We ran PET-OMAD-S (machine-learned potential) on CaGa2As2 in R-3m, #166 and found that its bulk elastic modulus is 58 GPa.
When Ca2AgCuAs2 in P-6m2, #187 is calculated with PBEsol, the bulk elastic modulus is 65 GPa.
We ran PET-OMAD-S (machine-learned potential) on Mg2Sn2PAs3 in C2 and found that its bulk elastic modulus is 52 GPa.
We ran PBEsol on Zr2Nb2CN3 in Cmmm, #65 and found that its bulk elastic modulus is 280 GPa.